DFT results

AgCo2MnN [P4/mmm] was studied in DFT-PBEsol, where its polycrystalline transverse sound velocity equals 3.028 km/s and its Debye temperature from elastic constants equals 453.3 K. Al3InP4 [Pmm2] was studied in GFN1-xTB (tight binding), where its volume equals 23 Å³/atom. Ba2SH2 [P-3m1] was studied in rSCAN, where its hole conductivity effective mass (directional harmonic mean) equals 0.700 m_e. Ga2InB2Sb5 [R3m] was studied in DFT (r2SCAN), where its length of lattice vector a equals 4.138 Å, its cell length c equals 51.81 Å, its volumetric mass density equals 5.736 g/cm3 and its nearest-neighbor distance averaged over all atoms equals 2.456 Å. Sc2Li2Se3Te [C2] was studied in PET-MAD-S 1.6 (machine-learned potential), where its K0 equals 29 GPa. Zr2N [I4_1/amd] was studied in HSE12s, where its D(E) averaged from about 0.2 eV below to about 0.2 eV above EF equals 0.319 states/eV per atom. AlLaCa2N [P4/mmm] was studied in MS0, where its volume equals 25 Å³/atom. Within PET-OMat-S (machine-learned potential), Pt2Ti2Ca [I4/mmm] (remark: without LO-TO splitting) is found to have an ω_max(Γ) of 287 1/cm. Within PBEsol+DMFT, NiTaSb [P6_3/mmc] is found to have a calculated band gap of 0.0 eV. magnesium selenide (MgSe) [P4_2/mnm] was studied in DFT (r2SCAN), where its lowest zone-centre optic mode frequency (negative when imaginary) equals 27.15 1/cm. Within hybrid DFT (HSE06), fluorite-type nickel disilicide (+1% biaxial strain in the (001) plane) is found to have a lowest zone-centre optic mode frequency (negative when imaginary) of 307.1 1/cm. Ga3NiCo2 [P4/mmm] was studied in DFT (r2SCAN), where its volume equals 12 Å³/atom. Within DFT (r2SCAN), Ag2RhTi [I4/mmm] (at 4.5 GPa) (remark: without LO-TO splitting) is found to have an ω_max(Γ) of 239 1/cm. Within hybrid DFT (HSE06), K6O2S [P-31m] is found to have a volumetric mass density of 1.786 g/cm3, a nearest-neighbor distance averaged over all atoms of 2.673 Å, a length of lattice vector a of 6.943 Å, a cell length c of 6.651 Å and an avg. NN distance at the S site (6 neighbors) of 3.210 Å. Within DFT (r2SCAN), In4KI5 [I4/m] is found to have a lowest zone-centre optic mode frequency (negative when imaginary) of 15.39 1/cm, a mean electronic dielectric constant ε∞ of 5.758 and a n_avg (long-wavelength limit, mean over directions) of 2.400. RuLaC2 [Amm2] (on the lattice of LaCoC2) was studied in PBEsol+DMFT, where its largest lasting magnetic moment of any d shell in the paramagnetic regime equals 0.060 μB, its maximum instantaneous local moment of a d shell equals 1.520 μB and its quasiparticle mass enhancement equals 1.075. Within hybrid DFT (HSE06), In2Ga3As5 [I-4m2] is found to have a ΔEf of -0.4 eV atom⁻¹. Sr5BaO6 [P-62m] was studied in DFT-PBEsol, where its ΔEf equals -2.7 eV atom⁻¹. Within PBEsol+D3(BJ), Mg3HgS4 [P-43m] (at 2 GPa) is found to have a volume of 22 Å³/atom. Within DFT (r2SCAN), W3Al2 [P4/mbm] is found to have a volume of 15 Å³/atom. CuScOTe [P4/nmm] was studied in PET-OMAD-S (machine-learned potential), where its lowest zone-centre optic mode frequency (negative when imaginary) equals 41.69 1/cm. Within DFT-PBEsol, GaAgMgCa [F-43m] is found to have a resistivity ρ at 300 K of 21 uOhm cm. Al5RhCa [P4/mmm] was studied in SevenNet-l3i5 (machine-learned potential), where its lowest zone-centre optic mode frequency (negative when imaginary) equals 99.69 1/cm. Within hybrid DFT (HSE06), Cd2STe [R3m] is found to have a length of lattice vector a of 4.396 Å, a cell length c of 43.26 Å, a volumetric mass density of 5.292 g/cm3 and a nearest-neighbor distance averaged over all atoms of 2.644 Å.